r2SCAN predicts that AuRh3La2 (#166) has an electronic DOS at the Fermi energy of 0.65 per eV per atom.
r2SCAN gives AuPt4Pd2 (#12) an electronic DOS at the Fermi energy of 1.53 per eV per atom.
r2SCAN gives GaAgY (#12) an electronic DOS at the Fermi energy of 0.43 per eV per atom.
r2SCAN predicts that Pt3Pd5 (#119) has an electronic DOS at the Fermi energy of 1.54 per eV per atom.
r2SCAN gives Pd8In2P (Immm) an electronic DOS at the Fermi energy of 0.37 per eV per atom.
r2SCAN gives CoNb2Ge (#11) an electronic DOS at the Fermi energy of 0.65 per eV per atom.
r2SCAN predicts that Fe2VY (#123) has an electronic DOS at the Fermi energy of 1.29 per eV per atom.
r2SCAN predicts that Au3CaSb (#14) has an electronic DOS at the Fermi energy of 0.33 per eV per atom.
r2SCAN gives rhodium diphosphide (RhP2) (#58) an electronic DOS at the Fermi energy of 0.29 per eV per atom.
r2SCAN predicts that YSc2Ga4 (Immm) has an electronic DOS at the Fermi energy of 0.61 per eV per atom.
r2SCAN predicts that Al3Ga4AuSr2 (#115) has an electronic DOS at the Fermi energy of 0.27 per eV per atom.
r2SCAN gives Sn3Pt2NiCeLa2 (#38) an electronic DOS at the Fermi energy of 0.42 per eV per atom.
r2SCAN predicts that ScHfS3 (P21/m) has an electronic DOS at the Fermi energy of 0.54 per eV per atom.
r2SCAN gives FeNb (#221) an electronic DOS at the Fermi energy of 0.84 per eV per atom.
r2SCAN gives CoMnW (#74) an electronic DOS at the Fermi energy of 0.57 per eV per atom.
r2SCAN gives Bi2VTi6 (#189) an electronic DOS at the Fermi energy of 0.82 per eV per atom.
r2SCAN predicts that Co5NdP3 (#62) has an electronic DOS at the Fermi energy of 0.25 per eV per atom.
r2SCAN predicts that Rh6WV (#123) has an electronic DOS at the Fermi energy of 0.58 per eV per atom.
r2SCAN predicts that RuCrSrP2 (#119) has an electronic DOS at the Fermi energy of 0.32 per eV per atom.
r2SCAN predicts that FeMn3 (#47) has an electronic DOS at the Fermi energy of 0.66 per eV per atom.
r2SCAN gives SnPtSr2 (#11) an electronic DOS at the Fermi energy of 0.23 per eV per atom.
r2SCAN predicts that In6Ni3Ce (#59) has an electronic DOS at the Fermi energy of 0.45 per eV per atom.
r2SCAN predicts that GaIr2Ba3 (#14) has an electronic DOS at the Fermi energy of 0.50 per eV per atom.
r2SCAN predicts that Ga3Au2Sc3 (#63) has an electronic DOS at the Fermi energy of 0.47 per eV per atom.